According to DFT (r2SCAN), SrMg₂(AsO₄)₂ [P1̄] (600 K) has a median free path (heat carriers) of 12 nm, a median speed (heat carriers) of 3.0 km/s and a median lifetime (heat carriers) of 3.3 ps.